Computed values

When the (010) face of Al3CoRhRu (No. 38) (10.3 Å film) is calculated with r2SCAN meta-GGA, the density of states within about 0.2 eV of the Fermi energy is 0.404 states/eV per atom. When the (001) face of CoPW (No. 62) (6.7 Å film) is calculated with r2SCAN meta-GGA, the density of states within about 0.2 eV of the Fermi energy is 0.602 states/eV per atom. When cadmium tin phosphide (CdSnP2) (No. 160) is calculated with DFT (PBEsol), the density of states within about 0.2 eV of the Fermi energy is 0.138 states/eV per atom. When a (111) surface slab of Fe3Ga (about 8 Å thick, with Pt for the outermost Fe) is calculated with r²SCAN+rVV10, the density of states within about 0.2 eV of the Fermi energy is 0.487 states/eV per atom, the spin polarization near the Fermi level is -34.62 % and the maximum site-projected spin moment is 2.888 μ_B. When the (100) surface of NbCrN (P4/nmm) (4.5 Å film) is calculated with r2SCAN meta-GGA (remark: doubtful), the density of states within about 0.2 eV of the Fermi energy is 0.724 states/eV per atom. We ran DFT (PBE) on a (11-20) surface slab of niobium nitride (NbN) (about 9 Å thick) and found that its density of states within about 0.2 eV of the Fermi energy is 0.556 states/eV per atom. We ran PBE+D3(BJ) on a freestanding sheet of ordered Zr0.5Ti0.5Se2 (No. 10) (3 layers) (remark: doubtful) and found that its density of states within about 0.2 eV of the Fermi energy is 0.178 states/eV per atom. We ran r²SCAN+rVV10+SOC on a (010) film of PtAuSn8 (about 12 Å thick (on the ordered crystal's own axes), with Ga for the outermost Sn) (remark: doubtful) and found that its density of states within about 0.2 eV of the Fermi energy is 0.412 states/eV per atom. We ran DFT (PBE) on the (0001) face of Cd3Sc (No. 194) (4.9 Å film) (remark: doubtful) and found that its density of states within about 0.2 eV of the Fermi energy is 1.146 states/eV per atom. We ran DFT-LDA on Hg2AsI (R3m) and found that its density of states within about 0.2 eV of the Fermi energy is 0.100 states/eV per atom. When the (111) face of triniobium tin (Nb3Sn) (No. 221) (4.8 Å film) is calculated with DFT (PBEsol) (remark: doubtful: the k-mesh, or the interpolation on it, may be too coarse), the density of states within about 0.2 eV of the Fermi energy is 1.113 states/eV per atom. When the (11-20) face of WC-type molybdenum mononitride (7.2 Å film) is calculated with PBE+rVV10L, the density of states within about 0.2 eV of the Fermi energy is 0.683 states/eV per atom.